crystal; space group; system; theory; remark; result
tetragonal Pd6SnTe2; I4mm, tetragonal; -; optB88-vdW; -; density of states within about 0.2 eV of the Fermi level 0.414 states/eV per atom
Ag8Al; I4/mmm; (001) surface, 8.1 Å film; optB88-vdW; doubtful: the k-mesh, or the interpolation on it, may be too coarse; density of states within about 0.2 eV of the Fermi level 0.362 states/eV per atom
orthorhombic LaRuIn4 (001); Pmma, orthorhombic; 7.4 Å thick layer; r²SCAN; -; density of states within about 0.2 eV of the Fermi level 0.728 states/eV per atom
tetragonal BaRh4Sn6 (001); I-42m, tetragonal; 14.4 Å thick layer; r²SCAN; -; density of states within about 0.2 eV of the Fermi level 0.422 states/eV per atom
rhombohedral Y5N; R-3m, rhombohedral; -; HSEsol; -; density of states within about 0.2 eV of the Fermi level 0.821 states/eV per atom
monoclinic PdNiSn; P21/m, monoclinic; -; PBEsol; -; "density of states within about 0.2 eV of the Fermi level 0.421 states/eV per atom; shear modulus (Hill average) 44.03 GPa; Young's modulus (Hill average) 120.3 GPa; Poisson's ratio (Hill average) 0.366; longitudinal speed of sound in a polycrystal 4.499 km/s; transverse speed of sound in a polycrystal 2.069 km/s"
YNiCuZn; R3m; (11-20) surface, 6.2 Å film; PBEsol; -; density of states within about 0.2 eV of the Fermi level 0.515 states/eV per atom
WCr4; I4/m; -; PBEsol; -; "density of states within about 0.2 eV of the Fermi level 0.693 states/eV per atom; shear modulus (Hill average) 125.6 GPa; Young's modulus (Hill average) 328.4 GPa; elastic constant C11 468.3 GPa; elastic constant C12 218.3 GPa; elastic constant C13 169.2 GPa"
orthorhombic Fe3Co2Pt4Ni; Pmm2, orthorhombic; -; HSE06; -; "density of states within about 0.2 eV of the Fermi level 0.332 states/eV per atom; spin polarisation near the Fermi level -35.58 %; largest spin moment on one atom 3.495 μB"
orthorhombic CaAuIn2 (110); Cmcm, orthorhombic; 8.4 Å thick layer; v2-sregTM; -; density of states within about 0.2 eV of the Fermi level 0.450 states/eV per atom
rhombohedral Y2BiTe (11-20); R-3m, rhombohedral; 8.7 Å thick layer; AM05; -; density of states within about 0.2 eV of the Fermi level 0.569 states/eV per atom
orthorhombic Sr2FeO3 (010); Immm, orthorhombic; 7.6 Å thick layer; HSE06; doubtful: the run may have ended in a false, metastable or unconverged electronic or spin state; "density of states within about 0.2 eV of the Fermi level 0.192 states/eV per atom; spin polarisation near the Fermi level 68.57 %; largest spin moment on one atom 3.333 μB"
orthorhombic AgInBi (001); Immm, orthorhombic; 17.6 Å thick layer; HISS; doubtful; density of states within about 0.2 eV of the Fermi level 0.349 states/eV per atom
monoclinic V2IrTe6 (100); C2/m, monoclinic; 9.6 Å thick layer; HSEsol; -; "density of states within about 0.2 eV of the Fermi level 0.323 states/eV per atom; spin polarisation near the Fermi level -78.55 %; largest spin moment on one atom 2.479 μB"
trigonal SrLaCu2As2 (11-20); P-3m1, trigonal; 4.2 Å thick layer; PBEsol; -; density of states within about 0.2 eV of the Fermi level 0.892 states/eV per atom
Zr2Ni2In; Cmmm; (110) surface, 11.3 Å film; PBEsol; -; density of states within about 0.2 eV of the Fermi level 0.837 states/eV per atom